Simulation summary

F/AlN(0001) at θ = 0.75 F per surface Al, surface Al atom (bonded to 3 N; 2.1 Å below the adsorbate-free surface's top heavy atom) beside intact adsorbed GaMe3, coverage 1.00 per nm²
functional: r²SCAN ΔSCF on r²SCAN+rVV10 geometries
remark: its lab check passed, but had no case like this; the slab has an unscreened polarization field; at best metastable, as a reacted form is lower; a bond of the surface opens
final-state contribution to the Al 2p3/2 core-level shift relative to the substrate peak: 0.20 eV